DFT results

| compound | space group | system | functional | result |
|---|---|---|---|---|
| BaNd2PtO5 | P4/mbm | (001) surface, ending in half a plane of O over Nd2O and, on the other side, ending in half a plane of O over BaPt | r²SCAN | avg. surface energy γ_s 1.53 J/m^2; bulk CBM minus lowest unoccupied surface-state energy 1.60 eV; mean surface stress (f_xx + f_yy)/2 (tension positive) -0.1 N/m |
| Be2SeS | I-42d | (103) surface, ending in half a plane of Be over Se and, on the other side, ending in half a plane of Be over S | r²SCAN | avg. surface energy γ_s 0.91 J/m^2; occupied surface-state level above the bulk VBM 0.12 eV; bulk CBM minus lowest unoccupied surface-state energy 0.13 eV; mean surface stress (f_xx + f_yy)/2 (tension positive) 0.6 N/m |
| (101̄1) Ba₆In₅N surface | #167 | In-terminated, with Ba beneath and, on the other side, Ba-terminated, with In beneath | r²SCAN | avg. surface energy γ_s 0.57 J/m^2; mean surface stress (f_xx + f_yy)/2 (tension positive) 0.3 N/m |
| (101̄1) HfMn₂ surface | #194 | terminated by half a layer of Hf, with 2 Mn beneath and, on the other side, terminated by half a layer of Hf, with HfMn beneath | r²SCAN | avg. surface energy γ_s 2.27 J/m^2; mean surface stress (f_xx + f_yy)/2 (tension positive) 0.4 N/m |
| (1 0 3) Sr₂Bi₂Ti₂OF₂ surface | #139 | Bi-terminated, with F, Sr, Ti, Sr, F, Bi and TiO beneath and, on the other side, TiO-terminated, with Bi beneath | r²SCAN | avg. surface energy γ_s 0.72 J/m^2; mean surface stress (f_xx + f_yy)/2 (tension positive) 1.1 N/m |
| (0 1 0) ScPtZn surface | #63 | terminated by 2 Zn, with Pt beneath and, on the other side, Pt-terminated, with Sc beneath | r²SCAN | avg. surface energy γ_s 1.44 J/m^2; mean surface stress (f_xx + f_yy)/2 (tension positive) 1.3 N/m |
| (0 0 1) VWP₄ surface | #8 | P-terminated, with V beneath and, on the other side, P-terminated, with W beneath | r²SCAN | avg. surface energy γ_s 1.71 J/m^2; mean surface stress (f_xx + f_yy)/2 (tension positive) 3.3 N/m |
| (2 0 1̄) Ba₂Ca₂Ni₃C₅ surface | #12 | Ba-terminated, with Ni beneath and, on the other side, NiC-terminated, with Ba beneath | r²SCAN | avg. surface energy γ_s 1.11 J/m^2; mean surface stress (f_xx + f_yy)/2 (tension positive) 1.3 N/m |
| (101̄1) LaNi₃Al₉ surface | #155 | terminated by half a layer of Al, with Al and Ni beneath | r²SCAN | avg. surface energy γ_s 1.58 J/m^2; mean surface stress (f_xx + f_yy)/2 (tension positive) 1.5 N/m |
| (1 1 0) skutterudite IrP₃ surface | - | terminated by half a layer of P, with 2 P beneath | r²SCAN | avg. surface energy γ_s 1.82 J/m^2; mean surface stress (f_xx + f_yy)/2 (tension positive) 0.5 N/m |
| ZrIr2 | Fd-3m | (311) surface, ending in Ir over Zr and, on the other side, ending in Zr over 3 Ir | r²SCAN | avg. surface energy γ_s 2.22 J/m^2; mean surface stress (f_xx + f_yy)/2 (tension positive) 2.8 N/m |
| (1 1 1̄) AgAlTeS surface | #9 | Ag-terminated, with S beneath and, on the other side, Te-terminated, with Al beneath | r2SCAN+rVV10 | avg. surface energy γ_s 0.54 J/m^2; mean surface stress (f_xx + f_yy)/2 (tension positive) 0.1 N/m |
| (0 0 1) ordered InAs₀.₇₅P₀.₂₅ surface | #25 | terminated by half a layer of In, with AsP beneath and, on the other side, terminated by half a layer of In, with 2 As beneath | r2SCAN+rVV10 | avg. surface energy γ_s 0.92 J/m^2; mean surface stress (f_xx + f_yy)/2 (tension positive) 0.3 N/m |
| (1 0 0) NbRuB surface | #51 | terminated by half a layer of Ru, with B beneath and, on the other side, terminated by half a layer of Ru, with NbRuB beneath | r²SCAN | avg. surface energy γ_s 3.12 J/m^2; mean surface stress (f_xx + f_yy)/2 (tension positive) 2.3 N/m |
| (0 1 0) Mg₃TaRh₄ surface | #47 | MgTaRh₂-terminated, with Mg₂Rh₂ beneath and, on the other side, Mg₂Rh₂-terminated, with MgTaRh₂ beneath | r²SCAN | avg. surface energy γ_s 1.81 J/m^2; mean surface stress (f_xx + f_yy)/2 (tension positive) 1.3 N/m |
| (112̄1) Sc₃Ru₃GeP₂ surface | #189 | RuGe-terminated, with Sc beneath and, on the other side, terminated by 2 P, with 2 Sc beneath | r²SCAN | avg. surface energy γ_s 1.85 J/m^2; mean surface stress (f_xx + f_yy)/2 (tension positive) 1.5 N/m |